RPBE//r2SCAN+rVV10 run on α-cristobalite SiO2(101) with a single-silanol density of 4.9 nm⁻², reaction O-H* + SiH2I2 → O-SiHI2* + H2 (first ligand exchange), 1.63 nm² cell (remark: r2SCAN+rVV10 missed its lab check on barriers) finished: activation barrier (from the adsorbed state) = 1.42 eV, transition-state energy (relative to the separated reactants) = 1.69 eV, reverse barrier (from the adsorbed products) = 2.33 eV, overall barrier (largest rise from any state to a later one, desorption included) = 1.69 eV